Relaxed structures from a DFT study of interstitial Mn at the 90° Shockley partial in Si (Fd-3m)

They can include metastable forms and reference structures, such as a clean host or a free molecule. Learned potentials proposed many of the starting structures, and made any amorphous part.

The defect in the dipole's cell (MnSi576, charge +2, net moment 3.6 μB), relaxed in r2SCAN:
577
Lattice="18.8433 -18.9121 -0.0004 21.0148 18.9121 -0.0003 0 0 15.3992" pbc="T T T"
Si 16.459 -12.982 0.044
Si 23.082 -12.991 0.045
Si 18.675 -12.197 0.039
Si 25.256 -12.158 0.037
Si 11.931 -9.84 0.029
Si 9.706 -5.786 0.046
Si 30.722 3.43 0.022
Si 30.716 5.831 0.023
Si 32.954 6.675 0.044
Si 26.255 9.063 -0.001
Si 28.493 9.863 0.028
Si 15.17 12.171 0.036
Si 21.757 12.213 0.041
Si 17.347 12.997 0.043
Si 23.972 12.999 0.049
Si 21.01 -16.151 0.103
Si 16.568 -15.341 0.089
Si 7.475 -6.651 0.051
Si 9.696 -3.371 0.068
Si 31.779 -2.89 0.122
Si 5.071 -2.748 0.11
Si 35.373 2.763 0.095
Si 8.648 2.896 0.129
Si 4.345 3.568 0.103
Si 17.251 15.35 0.093
Si 23.873 15.359 0.094
Si 19.428 16.16 0.101
Si 37.977 -0.392 0.18
Si 2.487 0.404 0.195
Si 35.733 0.414 0.228
Si 4.743 -0.393 0.262
Si 31.368 -0.599 0.481
Si 9.09 0.618 0.533
Si 29.066 -0.615 1.438
Si 11.359 0.628 1.422
Si 15.741 -0.395 1.687
Si 22.402 -0.385 1.748
Si 18.002 0.396 1.749
Si 24.662 0.413 1.675
Si 26.371 -5.922 1.844
Si 26.433 -3.581 1.805
Si 13.147 -3.472 1.822
Si 19.894 -3.539 1.823
Si 28.654 -2.899 1.81
Si 15.446 -2.741 1.816
Si 22.129 -2.735 1.812
Si 18.284 2.746 1.812
Si 24.964 2.756 1.814
Si 11.776 2.909 1.781
Si 27.263 3.492 1.805
Si 13.99 3.597 1.798
Si 20.519 3.552 1.823
Si 14.053 5.935 1.841
Si 15.294 -9.833 1.926
Si 21.946 -9.841 1.917
Si 28.519 -9.797 1.864
Si 17.525 -9.052 1.916
Si 24.143 -9.036 1.906
Si 30.737 -6.783 1.863
Si 17.556 -6.688 1.873
Si 24.163 -6.69 1.865
Si 13.084 -5.853 1.877
Si 19.788 -5.9 1.864
Si 31.986 2.708 1.94
Si 20.63 5.912 1.865
Si 27.332 5.872 1.875
Si 29.588 6.64 1.94
Si 16.258 6.704 1.862
Si 22.862 6.703 1.873
Si 9.686 6.799 1.859
Si 16.282 9.049 1.906
Si 22.899 9.067 1.917
Si 11.904 9.811 1.865
Si 25.13 9.85 1.929
Si 18.479 9.853 1.917
Si 17.699 -16.139 2.023
Si 19.898 -15.347 2.02
Si 13.097 -13.007 1.975
Si 19.786 -12.99 1.971
Si 15.325 -12.203 1.964
Si 21.985 -12.197 1.963
Si 10.814 -9.022 1.956
Si 10.827 -6.618 1.959
Si 32.918 -5.979 1.968
Si 6.32 -5.885 1.982
Si 32.861 -3.643 2.035
Si 6.247 -3.513 2.022
Si 35.003 -2.777 2.034
Si 8.467 -2.649 2.029
Si 5.44 2.767 2.039
Si 34.217 3.534 2.016
Si 7.57 3.66 2.041
Si 7.507 5.992 1.968
Si 29.608 9.044 1.955
Si 18.444 12.209 1.963
Si 25.108 12.221 1.968
Si 20.643 13.003 1.972
Si 20.538 15.36 2.021
Si 22.737 16.152 2.027
Si 1.418 -0.399 2.114
Si 39.026 0.413 2.11
Si 34.74 -0.422 2.193
Si 32.516 0.347 2.241
Si 5.808 0.421 2.211
Si 8.087 -0.313 2.393
Mn 30.334 0.918 3.06
Si 12.372 -0.305 3.416
Si 27.932 0.296 3.529
Si 25.664 -0.423 3.597
Si 14.665 0.406 3.587
Si 16.548 -3.538 3.747
Si 23.182 -3.538 3.743
Si 18.809 -2.751 3.745
Si 25.406 -2.767 3.725
Si 12.024 -2.647 3.739
Si 19.077 -0.398 3.68
Si 21.332 0.411 3.682
Si 14.997 2.75 3.716
Si 28.348 2.666 3.742
Si 21.606 2.762 3.745
Si 17.218 3.54 3.739
Si 23.867 3.553 3.748
Si 10.773 3.757 3.731
Si 18.635 -9.84 3.846
Si 25.222 -9.826 3.837
Si 20.85 -9.05 3.836
Si 27.42 -9.053 3.791
Si 14.167 -9.049 3.848
Si 14.195 -6.667 3.806
Si 20.877 -6.692 3.794
Si 27.418 -6.733 3.775
Si 29.639 -6.061 3.779
Si 16.449 -5.902 3.793
Si 23.091 -5.894 3.785
Si 29.639 -3.756 3.759
Si 17.324 5.897 3.783
Si 23.969 5.915 3.794
Si 10.778 6.062 3.772
Si 12.998 6.74 3.77
Si 19.538 6.7 3.793
Si 26.222 6.68 3.807
Si 13.001 9.061 3.792
Si 19.572 9.059 3.837
Si 26.255 9.061 3.849
Si 15.198 9.835 3.835
Si 21.787 9.852 3.847
Si 16.565 -15.344 3.941
Si 16.456 -12.984 3.897
Si 23.081 -12.992 3.895
Si 18.672 -12.2 3.89
Si 25.255 -12.16 3.886
Si 11.927 -9.847 3.88
Si 7.476 -6.653 3.901
Si 9.706 -5.787 3.896
Si 9.696 -3.371 3.918
Si 30.761 3.389 3.908
Si 30.71 5.816 3.877
Si 32.954 6.662 3.896
Si 28.493 9.861 3.88
Si 15.17 12.17 3.888
Si 21.756 12.213 3.891
Si 17.346 12.998 3.896
Si 23.972 12.999 3.899
Si 23.873 15.359 3.945
Si 21.008 -16.152 3.954
Si 31.775 -2.921 3.982
Si 5.071 -2.748 3.96
Si 37.966 -0.392 4.047
Si 2.486 0.403 4.046
Si 35.369 2.76 3.963
Si 8.648 2.896 3.979
Si 4.343 3.567 3.953
Si 17.25 15.35 3.957
Si 19.427 16.161 3.955
Si 4.742 -0.393 4.112
Si 35.715 0.409 4.129
Si 9.09 0.618 4.383
Si 31.309 -0.686 4.495
Si 11.36 0.627 5.272
Si 29.024 -0.64 5.37
Si 15.741 -0.395 5.536
Si 22.396 -0.387 5.606
Si 18.002 0.396 5.599
Si 24.653 0.41 5.564
Si 11.776 2.909 5.631
Si 13.99 3.596 5.648
Si 28.518 -9.799 5.715
Si 30.736 -6.79 5.715
Si 17.555 -6.69 5.724
Si 24.152 -6.702 5.717
Si 13.084 -5.854 5.727
Si 19.788 -5.901 5.715
Si 26.357 -5.941 5.697
Si 26.405 -3.607 5.665
Si 13.147 -3.473 5.671
Si 19.893 -3.54 5.675
Si 28.612 -2.925 5.653
Si 15.446 -2.741 5.666
Si 22.129 -2.737 5.668
Si 18.284 2.746 5.661
Si 24.967 2.754 5.668
Si 27.269 3.489 5.701
Si 20.519 3.552 5.673
Si 14.053 5.935 5.69
Si 20.63 5.912 5.715
Si 27.335 5.87 5.728
Si 16.258 6.704 5.712
Si 22.862 6.703 5.723
Si 9.685 6.797 5.708
Si 11.903 9.806 5.716
Si 13.092 -13.012 5.831
Si 19.784 -12.993 5.821
Si 15.319 -12.206 5.816
Si 21.982 -12.201 5.813
Si 15.292 -9.835 5.778
Si 21.941 -9.847 5.767
Si 17.524 -9.053 5.766
Si 10.814 -9.024 5.807
Si 24.137 -9.045 5.757
Si 10.827 -6.619 5.808
Si 32.917 -5.987 5.82
Si 6.32 -5.885 5.831
Si 7.506 5.991 5.818
Si 29.594 6.627 5.807
Si 16.281 9.049 5.756
Si 29.611 9.035 5.803
Si 22.899 9.067 5.767
Si 25.13 9.85 5.778
Si 18.478 9.853 5.767
Si 18.444 12.208 5.815
Si 25.108 12.221 5.818
Si 20.642 13.002 5.822
Si 17.697 -16.141 5.876
Si 19.896 -15.349 5.87
Si 32.862 -3.655 5.9
Si 6.247 -3.513 5.871
Si 34.991 -2.762 5.889
Si 8.468 -2.649 5.879
Si 31.975 2.659 5.884
Si 5.439 2.767 5.889
Si 34.193 3.53 5.872
Si 7.569 3.66 5.891
Si 20.538 15.359 5.873
Si 22.736 16.152 5.878
Si 1.419 -0.4 5.966
Si 39.028 0.412 5.967
Si 34.627 -0.416 6.06
Si 5.808 0.421 6.061
Si 8.088 -0.313 6.242
Si 32.35 0.326 6.275
Si 12.373 -0.305 7.266
Si 28.008 0.319 7.317
Si 14.666 0.406 7.437
Si 19.075 -0.398 7.532
Si 25.728 -0.401 7.461
Si 21.327 0.411 7.538
Si 27.42 -9.053 7.642
Si 20.878 -6.69 7.646
Si 27.421 -6.733 7.626
Si 29.64 -6.056 7.628
Si 16.449 -5.901 7.643
Si 23.092 -5.89 7.637
Si 29.643 -3.752 7.596
Si 16.548 -3.538 7.597
Si 23.191 -3.532 7.598
Si 18.808 -2.75 7.596
Si 25.411 -2.745 7.58
Si 12.024 -2.647 7.588
Si 14.997 2.75 7.566
Si 28.398 2.655 7.605
Si 21.606 2.762 7.595
Si 17.218 3.54 7.589
Si 23.867 3.552 7.6
Si 10.773 3.757 7.581
Si 17.324 5.897 7.633
Si 23.969 5.915 7.644
Si 10.778 6.061 7.622
Si 12.998 6.739 7.62
Si 19.538 6.7 7.644
Si 13.001 9.059 7.643
Si 16.454 -12.986 7.747
Si 23.081 -12.993 7.745
Si 18.67 -12.201 7.739
Si 25.255 -12.16 7.737
Si 11.929 -9.846 7.731
Si 18.635 -9.84 7.697
Si 25.222 -9.827 7.687
Si 14.168 -9.046 7.698
Si 20.85 -9.05 7.687
Si 7.477 -6.655 7.749
Si 14.196 -6.665 7.656
Si 9.706 -5.787 7.745
Si 30.719 5.799 7.742
Si 26.222 6.681 7.659
Si 32.949 6.668 7.749
Si 19.572 9.059 7.687
Si 26.255 9.061 7.698
Si 15.198 9.833 7.685
Si 21.786 9.852 7.696
Si 28.495 9.858 7.728
Si 15.17 12.167 7.739
Si 21.756 12.213 7.741
Si 17.344 13.001 7.745
Si 23.972 12.999 7.749
Si 21.008 -16.152 7.804
Si 16.56 -15.346 7.792
Si 9.697 -3.372 7.767
Si 31.769 -2.883 7.827
Si 5.07 -2.748 7.809
Si 35.364 2.758 7.81
Si 8.648 2.895 7.828
Si 30.727 3.384 7.763
Si 4.344 3.566 7.803
Si 17.245 15.354 7.804
Si 23.873 15.359 7.795
Si 19.423 16.161 7.804
Si 37.95 -0.393 7.893
Si 2.487 0.403 7.897
Si 4.743 -0.393 7.962
Si 35.693 0.403 7.961
Si 31.331 -0.606 8.247
Si 9.091 0.618 8.232
Si 29.06 -0.616 9.146
Si 11.36 0.628 9.121
Si 15.741 -0.395 9.387
Si 24.659 0.409 9.403
Si 26.366 -5.926 9.545
Si 26.428 -3.588 9.509
Si 13.147 -3.472 9.521
Si 19.894 -3.54 9.526
Si 28.642 -2.899 9.495
Si 15.446 -2.74 9.516
Si 22.128 -2.735 9.518
Si 22.402 -0.385 9.457
Si 18.002 0.396 9.451
Si 18.284 2.746 9.512
Si 24.969 2.753 9.519
Si 11.776 2.909 9.481
Si 27.268 3.491 9.528
Si 13.99 3.597 9.498
Si 20.52 3.552 9.523
Si 14.052 5.935 9.541
Si 15.293 -9.835 9.627
Si 21.944 -9.843 9.617
Si 28.519 -9.8 9.565
Si 17.524 -9.053 9.616
Si 24.141 -9.039 9.607
Si 30.736 -6.789 9.563
Si 17.556 -6.689 9.574
Si 24.161 -6.694 9.566
Si 13.084 -5.853 9.577
Si 19.788 -5.9 9.566
Si 20.63 5.912 9.564
Si 27.337 5.87 9.578
Si 16.258 6.703 9.562
Si 22.862 6.703 9.573
Si 9.686 6.797 9.559
Si 16.282 9.048 9.606
Si 22.899 9.066 9.616
Si 11.903 9.807 9.565
Si 25.13 9.85 9.627
Si 18.478 9.854 9.616
Si 17.697 -16.141 9.725
Si 19.896 -15.348 9.72
Si 13.092 -13.012 9.679
Si 19.785 -12.992 9.671
Si 15.319 -12.206 9.666
Si 21.984 -12.199 9.663
Si 10.814 -9.022 9.656
Si 10.827 -6.618 9.658
Si 32.916 -5.982 9.666
Si 6.32 -5.885 9.679
Si 32.855 -3.65 9.736
Si 6.247 -3.513 9.72
Si 34.986 -2.759 9.736
Si 8.468 -2.649 9.728
Si 31.963 2.66 9.721
Si 5.44 2.767 9.738
Si 34.183 3.528 9.718
Si 7.57 3.66 9.741
Si 7.507 5.99 9.668
Si 29.594 6.636 9.652
Si 29.61 9.04 9.654
Si 18.443 12.209 9.664
Si 25.109 12.221 9.667
Si 20.642 13.003 9.671
Si 20.536 15.36 9.721
Si 22.735 16.152 9.727
Si 1.414 -0.4 9.813
Si 39.021 0.411 9.811
Si 34.624 -0.411 9.908
Si 5.811 0.421 9.909
Si 8.089 -0.313 10.092
Si 32.345 0.326 10.094
Si 12.372 -0.305 11.115
Si 28.043 0.32 11.133
Si 25.75 -0.394 11.295
Si 14.665 0.406 11.287
Si 29.649 -3.748 11.442
Si 16.549 -3.537 11.448
Si 23.199 -3.528 11.445
Si 18.809 -2.749 11.446
Si 25.42 -2.738 11.422
Si 12.024 -2.646 11.438
Si 19.078 -0.398 11.383
Si 21.332 0.411 11.387
Si 14.996 2.75 11.415
Si 28.398 2.662 11.44
Si 21.607 2.762 11.446
Si 17.218 3.54 11.439
Si 23.867 3.553 11.448
Si 10.774 3.757 11.431
Si 18.637 -9.838 11.546
Si 25.224 -9.825 11.537
Si 14.168 -9.044 11.547
Si 20.852 -9.047 11.536
Si 27.421 -9.05 11.491
Si 14.196 -6.664 11.506
Si 20.882 -6.688 11.495
Si 27.423 -6.73 11.473
Si 29.642 -6.052 11.475
Si 16.45 -5.9 11.493
Si 23.096 -5.886 11.485
Si 17.323 5.898 11.483
Si 23.97 5.916 11.493
Si 10.778 6.061 11.472
Si 12.997 6.741 11.47
Si 19.538 6.7 11.493
Si 26.222 6.683 11.505
Si 13 9.061 11.493
Si 19.572 9.059 11.536
Si 26.255 9.063 11.548
Si 15.198 9.835 11.535
Si 21.787 9.852 11.546
Si 16.561 -15.345 11.64
Si 16.456 -12.985 11.596
Si 23.082 -12.991 11.594
Si 18.672 -12.199 11.589
Si 25.256 -12.159 11.586
Si 11.93 -9.843 11.579
Si 7.475 -6.65 11.598
Si 9.706 -5.785 11.595
Si 9.696 -3.371 11.617
Si 30.726 3.393 11.601
Si 30.718 5.807 11.587
Si 32.95 6.671 11.596
Si 28.492 9.866 11.576
Si 15.169 12.169 11.585
Si 21.757 12.213 11.589
Si 17.343 13.001 11.594
Si 23.972 12.999 11.598
Si 17.242 15.355 11.65
Si 23.874 15.359 11.643
Si 21.01 -16.151 11.652
Si 31.776 -2.885 11.673
Si 5.072 -2.749 11.658
Si 37.952 -0.392 11.742
Si 2.49 0.404 11.741
Si 35.363 2.761 11.654
Si 8.648 2.895 11.679
Si 4.345 3.568 11.652
Si 19.421 16.161 11.653
Si 4.745 -0.393 11.81
Si 35.696 0.405 11.805
Si 31.332 -0.607 12.068
Si 9.091 0.618 12.082
Si 29.067 -0.614 12.981
Si 11.36 0.627 12.972
Si 15.739 -0.394 13.236
Si 24.679 0.409 13.244
Si 28.645 -2.894 13.339
Si 22.415 -0.384 13.304
Si 18 0.397 13.299
Si 11.776 2.909 13.331
Si 13.99 3.597 13.348
Si 28.519 -9.798 13.414
Si 30.736 -6.783 13.413
Si 17.558 -6.687 13.423
Si 24.163 -6.692 13.415
Si 13.084 -5.852 13.426
Si 19.79 -5.898 13.415
Si 26.369 -5.923 13.393
Si 26.431 -3.585 13.353
Si 13.147 -3.472 13.371
Si 19.898 -3.538 13.375
Si 15.445 -2.74 13.365
Si 22.134 -2.733 13.365
Si 18.283 2.746 13.361
Si 24.972 2.755 13.366
Si 27.27 3.494 13.367
Si 20.518 3.553 13.372
Si 14.053 5.935 13.391
Si 20.63 5.913 13.414
Si 27.337 5.873 13.424
Si 16.258 6.704 13.412
Si 22.862 6.704 13.422
Si 9.686 6.798 13.408
Si 11.902 9.811 13.416
Si 13.095 -13.007 13.525
Si 19.787 -12.99 13.52
Si 15.322 -12.203 13.514
Si 21.986 -12.197 13.513
Si 15.294 -9.832 13.476
Si 21.946 -9.842 13.466
Si 17.526 -9.051 13.465
Si 10.814 -9.019 13.505
Si 24.142 -9.037 13.456
Si 10.827 -6.616 13.508
Si 32.917 -5.983 13.516
Si 6.32 -5.885 13.53
Si 7.507 5.991 13.518
Si 29.59 6.65 13.491
Si 16.281 9.05 13.456
Si 29.608 9.049 13.5
Si 22.899 9.067 13.466
Si 18.479 9.853 13.465
Si 25.13 9.851 13.477
Si 18.445 12.208 13.511
Si 25.108 12.221 13.517
Si 20.643 13.002 13.52
Si 17.701 -16.139 13.571
Si 19.9 -15.346 13.569
Si 32.859 -3.651 13.581
Si 6.247 -3.513 13.571
Si 34.989 -2.758 13.585
Si 8.468 -2.649 13.578
Si 31.964 2.676 13.555
Si 5.44 2.767 13.588
Si 34.188 3.534 13.562
Si 7.569 3.66 13.591
Si 20.539 15.358 13.567
Si 22.737 16.151 13.575
Si 1.424 -0.399 13.659
Si 39.037 0.415 13.65
Si 34.628 -0.411 13.752
Si 5.808 0.421 13.76
Si 8.088 -0.313 13.942
Si 32.349 0.341 13.904
Si 12.372 -0.305 14.966
Si 28.06 0.33 14.976
Si 25.761 -0.396 15.142
Si 14.665 0.406 15.137
Si 19.076 -0.398 15.229
Si 21.33 0.411 15.228
Si 27.422 -9.048 15.341
Si 20.883 -6.686 15.344
Si 27.423 -6.727 15.322
Si 29.642 -6.045 15.328
Si 16.45 -5.9 15.342
Si 23.098 -5.885 15.334
Si 29.646 -3.737 15.293
Si 16.548 -3.536 15.296
Si 23.201 -3.527 15.293
Si 18.808 -2.749 15.293
Si 25.425 -2.738 15.27
Si 12.024 -2.646 15.288
Si 14.997 2.75 15.265
Si 28.402 2.672 15.281
Si 21.605 2.763 15.294
Si 17.218 3.54 15.289
Si 23.865 3.554 15.292
Si 10.773 3.757 15.281
Si 17.324 5.898 15.333
Si 23.968 5.916 15.342
Si 10.778 6.062 15.322
Si 12.998 6.74 15.32
Si 19.538 6.7 15.343
Si 13.001 9.061 15.342
Si 18.638 -9.837 15.395
Si 25.225 -9.823 15.386
Si 14.17 -9.043 15.396
Si 20.853 -9.046 15.386
Si 14.197 -6.663 15.355
Si 26.221 6.683 15.352
Si 19.572 9.06 15.386
Si 15.198 9.836 15.385
Si 21.787 9.852 15.396
